Computed values

RhAuO2 in P63/mmc, no. 194 by PBEsol+SOC => computed smallest direct gap 0.970 eV